Calculated properties

## Zr₄CuGe (No. 97)
r²SCAN results
electron occupation of the 4p subshell per germanium atom: 3.2
centroid of the occupied Ge 4p PDOS (EF = 0): -2.80 eV

## LaPd₃Ge₂ (No. 194)
r²SCAN results
electron occupation of the 4s subshell per germanium atom: 1.4
centroid of the occupied Ge 4s PDOS (EF = 0): -8.88 eV
electron occupation of the 4p subshell per germanium atom: 2.8
centroid of the occupied Ge 4p PDOS (EF = 0): -3.20 eV

## AgIn₆Ga₃ (No. 14)
r²SCAN results
electron occupation of the 4s subshell per gallium atom: 1.2
centroid of the occupied Ga 4s PDOS (EF = 0): -5.85 eV
electron occupation of the 4p subshell per gallium atom: 2.1
centroid of the occupied Ga 4p PDOS (EF = 0): -3.57 eV

## Y₆Bi₂AsTe₃ (No. 12)
r2SCAN+rVV10 results
electron occupation of the 4d subshell per yttrium atom: 2.1
electron occupation of the 6s subshell per bismuth atom: 1.6
centroid of the occupied Bi 6s PDOS (EF = 0): -11.47 eV
electron occupation of the 6p subshell per bismuth atom: 3.9
centroid of the occupied Bi 6p PDOS (EF = 0): -2.86 eV
electron occupation of the 4s subshell per arsenic atom: 1.5

## NaLiTe (No. 62)
r2SCAN+rVV10 results
electron occupation of the 5s subshell per tellurium atom: 1.8
DOS-weighted average of E − E_VBM over occupied Te 5s states: -9.81 eV
electron occupation of the 5p subshell per tellurium atom: 5.3
DOS-weighted average of E − E_VBM over occupied Te 5p states: -1.36 eV

## Li₂FePuO₆ (No. 146)
r2SCAN+U results
electron occupation of the 2p subshell per oxygen atom: 4.7
DOS-weighted average of E − E_VBM over occupied O 2p states: -2.36 eV

## NbVNiIr (No. 47)
r²SCAN results
electron occupation of the 5d subshell per iridium atom: 7.9
centroid of the occupied Ir 5d PDOS (EF = 0): -3.56 eV

## Sr₂P₃ (No. 52)
r²SCAN results
electron occupation of the 3p subshell per phosphorus atom: 4.0
centroid of the occupied P 3p PDOS (EF = 0): -3.43 eV

## Ca₂Au₃Al₄Ge₂ (No. 65)
r²SCAN results
electron occupation of the 5d subshell per gold atom: 9.6
centroid of the occupied Au 5d PDOS (EF = 0): -5.92 eV
electron occupation of the 3p subshell per aluminum atom: 2.4
centroid of the occupied Al 3p PDOS (EF = 0): -3.69 eV
electron occupation of the 4s subshell per germanium atom: 1.5
centroid of the occupied Ge 4s PDOS (EF = 0): -8.93 eV

## Sc₈P₃NSe₄ (No. 166)
r²SCAN results
electron occupation of the 4p subshell per selenium atom: 4.8
centroid of the occupied Se 4p PDOS (EF = 0): -4.48 eV

## WRu₃ (No. 139)
r²SCAN results
electron occupation of the 5d subshell per tungsten atom: 4.8
centroid of the occupied W 5d PDOS (EF = 0): -3.14 eV
electron occupation of the 4d subshell per ruthenium atom: 7.2
centroid of the occupied Ru 4d PDOS (EF = 0): -2.97 eV

## C₁₁H₁₂Cl₃N₂O₂PS (No. 2)
r2SCAN+rVV10 results
electron occupation of the 2p subshell per carbon atom: 2.8
DOS-weighted average of E − E_VBM over occupied C 2p states: -5.27 eV
electron occupation of the 1s subshell per hydrogen atom: 0.7
DOS-weighted average of E − E_VBM over occupied H 1s states: -6.26 eV
electron occupation of the 3p subshell per phosphorus atom: 1.7
DOS-weighted average of E − E_VBM over occupied P 3p states: -5.56 eV

## Mg2Au2Sb (P4/mbm)
r²SCAN results
electron occupation of the 5d subshell per gold atom: 9.8
centroid of the occupied Au 5d PDOS (EF = 0): -5.21 eV
electron occupation of the 5s subshell per antimony atom: 1.9
centroid of the occupied Sb 5s PDOS (EF = 0): -9.50 eV
electron occupation of the 5p subshell per antimony atom: 3.9
centroid of the occupied Sb 5p PDOS (EF = 0): -3.53 eV

## CuUF₆ (No. 2)
r2SCAN+U results
electron occupation of the 3d subshell per copper atom: 9.2
DOS-weighted average of E − E_VBM over occupied Cu 3d states: -2.54 eV
electron occupation of the 6d subshell per uranium atom: 1.1
DOS-weighted average of E − E_VBM over occupied U 6d states: -5.97 eV
electron occupation of the 5f subshell per uranium atom: 2.6
DOS-weighted average of E − E_VBM over occupied U 5f states: -1.56 eV

## CsAuSiS₃ (No. 12)
r2SCAN+rVV10 results
electron occupation of the 5p subshell per cesium atom: 6.0
DOS-weighted average of E − E_VBM over occupied Cs 5p states: -7.89 eV
electron occupation of the 5d subshell per gold atom: 9.6
DOS-weighted average of E − E_VBM over occupied Au 5d states: -2.97 eV
electron occupation of the 3p subshell per silicon atom: 2.2
electron occupation of the 3p subshell per sulfur atom: 4.7

## LiIrPt₂ (No. 65)
r²SCAN results
electron occupation of the 5d subshell per iridium atom: 7.9
centroid of the occupied Ir 5d PDOS (EF = 0): -3.18 eV
electron occupation of the 5d subshell per platinum atom: 9.0
centroid of the occupied Pt 5d PDOS (EF = 0): -3.56 eV

## CsAg2SnCl8 (P-1)
r2SCAN+rVV10 results
electron occupation of the 5p subshell per cesium atom: 6.0
DOS-weighted average of E − E_VBM over occupied Cs 5p states: -6.74 eV
electron occupation of the 4d subshell per silver atom: 9.7
DOS-weighted average of E − E_VBM over occupied Ag 4d states: -2.58 eV
electron occupation of the 5s subshell per tin atom: 1.1
DOS-weighted average of E − E_VBM over occupied Sn 5s states: -8.82 eV

## AgZn2Al6 (C2/c)
r²SCAN results
electron occupation of the 4d subshell per silver atom: 9.7
centroid of the occupied Ag 4d PDOS (EF = 0): -5.99 eV
electron occupation of the 3d subshell per zinc atom: 9.9
centroid of the occupied Zn 3d PDOS (EF = 0): -8.14 eV
electron occupation of the 3p subshell per aluminum atom: 2.3
centroid of the occupied Al 3p PDOS (EF = 0): -4.32 eV

## La₄AlSnO (No. 63)
r²SCAN results
electron occupation of the 5s subshell per tin atom: 1.4
centroid of the occupied Sn 5s PDOS (EF = 0): -7.01 eV
electron occupation of the 5p subshell per tin atom: 3.1
centroid of the occupied Sn 5p PDOS (EF = 0): -1.62 eV
electron occupation of the 2p subshell per oxygen atom: 4.7
centroid of the occupied O 2p PDOS (EF = 0): -5.28 eV

## Fe6GeB2 (Immm)
r²SCAN results
electron occupation of the 2p subshell per boron atom: 2.8
centroid of the occupied B 2p PDOS (EF = 0): -5.07 eV

## Y₄RuIr (No. 14)
r²SCAN results
electron occupation of the 4d subshell per yttrium atom: 1.9
centroid of the occupied Y 4d PDOS (EF = 0): -1.99 eV
electron occupation of the 4d subshell per ruthenium atom: 7.7
centroid of the occupied Ru 4d PDOS (EF = 0): -1.84 eV
electron occupation of the 5d subshell per iridium atom: 8.2
centroid of the occupied Ir 5d PDOS (EF = 0): -2.75 eV

## HfRh₅Zn₄ (No. 123)
r²SCAN results
electron occupation of the 5d subshell per hafnium atom: 2.9
centroid of the occupied Hf 5d PDOS (EF = 0): -3.38 eV
electron occupation of the 4d subshell per rhodium atom: 8.6
centroid of the occupied Rh 4d PDOS (EF = 0): -2.31 eV
electron occupation of the 3d subshell per zinc atom: 10
centroid of the occupied Zn 3d PDOS (EF = 0): -6.84 eV

## Rb₂PbSeS₂ (No. 2)
r2SCAN+rVV10 results
electron occupation of the 4p subshell per rubidium atom: 6.0
DOS-weighted average of E − E_VBM over occupied Rb 4p states: -9.90 eV
electron occupation of the 6s subshell per lead atom: 1.4
DOS-weighted average of E − E_VBM over occupied Pb 6s states: -8.32 eV
electron occupation of the 6p subshell per lead atom: 1.9
electron occupation of the 4p subshell per selenium atom: 4.9

## La₃Pt₂Zn₄ (No. 12)
r²SCAN results
electron occupation of the 5d subshell per lanthanum atom: 2.5
centroid of the occupied La 5d PDOS (EF = 0): -2.39 eV
electron occupation of the 4f subshell per lanthanum atom: 0.2
centroid of the occupied La 4f PDOS (EF = 0): -1.80 eV
electron occupation of the 5d subshell per platinum atom: 9.1
centroid of the occupied Pt 5d PDOS (EF = 0): -3.32 eV